Calculated properties

Q: What does DFT-r2SCAN give for Ga2ZnAg4Ca in R-3m, no. 166 (remark: doubtful: it includes the strain energy of another functional's geometry)?
A: The E_form is -0.12 eV atom⁻¹.

Task: estimate the DFT-HSE06 result for Y2GeSb in Cmcm, no. 63 (remark: doubtful: it includes the strain energy of another functional's geometry).
Answer: E_form -1.13 eV atom⁻¹

Q: What does r²SCAN+rVV10+SOC give for an ultrathin sheet of MoTaSe4 in Pmma, no. 51 (1 layer thick) (remark: doubtful: it includes the strain energy of another functional's geometry)?
A: The E_form is -0.75 eV atom⁻¹.

Task: estimate the DFT-HSE06 result for La5Ca in P4/mmm, no. 123 (remark: doubtful: it includes the strain energy of another functional's geometry).
Answer: E_form 0.02 eV atom⁻¹

Q: What does rVV10 give for VMgI4 in P2/m, no. 10?
A: The E_form is -1.10 eV atom⁻¹.

Q: What does DFT-PBEsol give for NbW3Mo2 in P4/mmm?
A: The E_form is -0.06 eV atom⁻¹.

Task: estimate the DFT-PBEsol result for Ba3SrPd4Te4 in C2.
Answer: E_form -1.16 eV atom⁻¹

Task: estimate the DFT-r2SCAN result for ZnCa3PS2Cl in Immm, no. 71.
Answer: E_form -1.71 eV atom⁻¹

Task: estimate the DFT-r2SCAN result for Pb3AlCa8Ba4 in Cm, no. 8.
Answer: E_form -0.42 eV atom⁻¹

Task: estimate the DFT-PBEsol result for AlAgAu2 in P4/mmm, no. 123.
Answer: E_form -0.27 eV atom⁻¹

Q: What does optB86b-vdW give for ZnN6 in C2 (remark: doubtful: it includes the strain energy of another functional's geometry)?
A: The E_form is 0.33 eV atom⁻¹.
Measurements on ZnN6 (phase not stated) find a formation enthalpy of 52 kcal/mol (298.15 K).

Q: What does DFT-PBEsol give for Ag3TeSe4 in Pmn21?
A: The E_form is 0.07 eV atom⁻¹.

Q: What does DFT-r2SCAN give for Y2Pt2Ga2Sn in P1?
A: The E_form is -0.98 eV atom⁻¹.

Q: What does DFT-r2SCAN give for Bi3Sr8SbO2 in Amm2, no. 38?
A: The E_form is -1.75 eV atom⁻¹.

Task: estimate the PET-OMat-S (machine-learned potential) result for Ga4PBi2Sb in P-42m, no. 111.
Answer: E_form -0.06 eV atom⁻¹

Q: What does DFT-r2SCAN give for Fe3Co8Ni2 in C2/m (remark: doubtful: it includes the strain energy of another functional's geometry)?
A: The E_form is -0.03 eV atom⁻¹.

Task: estimate the DFT-HSE06 result for Al3Ni2Ru3Ti2 in P4mm, no. 99 (remark: doubtful: it includes the strain energy of another functional's geometry).
Answer: E_form -0.86 eV atom⁻¹

Task: estimate the PET-OMat-S (machine-learned potential) result for SmB2C2 in P4/mbm, no. 127.
Answer: E_form -0.48 eV atom⁻¹

Task: estimate the DFT-r2SCAN result for GaZnMgPN4 in Pc, no. 7.
Answer: E_form -0.78 eV atom⁻¹

Task: estimate the r²SCAN+rVV10 result for CdO in I4/mcm, no. 140 (remark: doubtful: it includes the strain energy of another functional's geometry).
Answer: E_form -1.16 eV atom⁻¹
When CdO (cubic, Fm-3m) is measured, the formation enthalpy is -258.4 kJ/mol (298 K).

Task: estimate the DFT-r2SCAN result for an ultrathin sheet of NiSe in P-3m1, no. 164 (1 layer thick) (remark: doubtful: it includes the strain energy of another functional's geometry).
Answer: E_form -0.27 eV atom⁻¹

Q: What does rev-vdW-DF2 give for an ultrathin sheet of Sb2S2Te in R-3m, no. 166 (1 layer thick)?
A: The E_form is -0.16 eV atom⁻¹.

Task: estimate the r²SCAN+SOC result for SrBaGe3 in Cmcm, no. 63 (remark: doubtful: it includes the strain energy of another functional's geometry).
Answer: E_form -0.62 eV atom⁻¹

Task: estimate the PET-OMat-S (machine-learned potential) result for Al2InP2Sb in Cm, no. 8.
Answer: E_form -0.34 eV atom⁻¹